{"formula": "Hf2Pt3Au", "sg": "#99", "xc": "DFT-r2SCAN", "real part of the dielectric function at 633 nm": 8.3, "imaginary permittivity ε″ at 633 nm": 7.5}
{"formula": "Ag2SiSe3", "sg": "Cc", "xc": "r2SCAN+rVV10", "single-crystal elastic constant C44 [GPa]": 29.5, "single-crystal elastic constant C55 [GPa]": 9.5, "single-crystal elastic constant C66 [GPa]": 14.3, "single-crystal elastic constant C15 [GPa]": 4.4, "single-crystal elastic constant C25 [GPa]": -1.9, "single-crystal elastic constant C35 [GPa]": 3.6}
{"formula": "Y3RhSn2", "sg": "#62", "case": "Mössbauer signal from 119Sn nuclei", "xc": "DFT-r2SCAN", "average Mössbauer isomer shift (IS) referenced to CaSnO3 or SnO2 [mm/s]": 1.76}
{"formula": "Y7Ni16", "sg": "#121", "xc": "DFT-r2SCAN", "total magnetic moment per atom [μ_B/atom]": 0.03}
{"formula": "SrPt2Sb2", "sg": "#129", "xc": "DFT-r2SCAN", "reflectance at 450 nm [%]": 36, "reflectance at 550 nm [%]": 51, "reflectance at 633 nm [%]": 52, "reflectance at 650 nm [%]": 52}
{"formula": "LiZnF4", "sg": "#14", "xc": "DFT-HSE06", "computed VBM–CBM gap [eV]": 1.64}
{"formula": "Ba5Ag", "sg": "#12", "xc": "DFT-r2SCAN", "worst-axis resistivity scaling figure of merit ρ_0 × λ [×10⁻¹⁶ Ω m²]": 181}
{"formula": "SmCo4B4", "sg": "#86", "xc": "DFT-r2SCAN", "shear elastic modulus [GPa]": 119, "Young's modulus of elasticity [GPa]": 301, "Poisson coefficient": 0.26, "density ρ [g/cm^3]": 7.77, "bulk modulus [GPa]": 205, "universal elastic anisotropy index": 0.29}
{"formula": "La2AgGa3", "sg": "Fmmm", "xc": "DFT-r2SCAN", "reflectance at 450 nm [%]": 45, "reflectance at 550 nm [%]": 46, "reflectance at 633 nm [%]": 47, "reflectance at 650 nm [%]": 47}
{"formula": "Sc5Ir4Cu", "sg": "#123", "xc": "DFT-r2SCAN", "small-sphere absorption in water over the 400–700 nm range [μm²/μm³]": 23, "small-sphere absorption in water over the 700–1350 nm range [μm²/μm³]": 3.7}
{"formula": "Lu6IrBr10", "sg": "#2", "xc": "r2SCAN+rVV10 shifted to the HSE06 gap", "computed onset energy in excess of the band gap E_g [eV]": 0.05, "energy at which direct absorption first reaches 10 per micrometre [eV]": 0.66, "589 nm absorption coefficient due to k-conserving transitions [per μm]": 7.4, "ideal solar cell efficiency for a 0.5 μm thick absorber with direct absorption only [%]": 7.6}
{"formula": "SrCa2Pt7B2", "sg": "#166", "xc": "DFT-r2SCAN", "shortest Pt–B distance [Å]": 2.17, "closest Pt–Pt contact distance [Å]": 2.75, "shortest Sr–Pt distance [Å]": 3.15, "shortest Ca–Pt distance [Å]": 3.20}
{"formula": "ordered In0.75Al0.25", "sg": "#166", "xc": "DFT-r2SCAN", "shortest In–Al distance [Å]": 3.06, "closest In–In contact distance [Å]": 3.24}
{"formula": "calcium pyroniobate", "sg": "#36", "xc": "DFT-r2SCAN", "electron effective mass [m₀]": 1.80}
{"formula": "GaIrS", "sg": "Pmn21", "xc": "DFT-r2SCAN", "computed smallest direct gap [eV]": 1.08, "computed fundamental gap including spin–orbit effects [eV]": 0.69}
{"formula": "ScHf5Fe6", "sg": "#71", "xc": "DFT-r2SCAN", "density of states at the Fermi energy [per eV per atom]": 0.19}